We ran HSEsol on an atomically thin sheet of Hf3Se8Sn (remark: doubtful: it includes the strain energy of another functional's geometry) and found that its energy of mixing from SnSe2 and HfSe2 as such sheets is 41.70 meV/atom.